Calculated properties

We ran r2SCAN+U+rVV10 on NaMnF4 (C2/c) and found that its lead of parallel spins over the best other order is -4.3 meV per magnetic atom.